Formula	Symmetry	Case	Theory	Remark	Zr-rich equilibrium activation enthalpy of diffusion via V_Zr, with its most stable site as the zero of energy [eV]	Equilibrium activation energy Q for diffusion via Zr vacancies in the N-rich limit, measured from its lowest-energy site [eV]
ZrN (zirconium nitride)	No. 225	sodium impurity atoms dissolved, Δμi ≤ 0 and vacancy E_f ≥ 0 as the only bounds on the rich limits, no limits from other compounds	r²SCAN	this method missed its lab check	6.07	3.86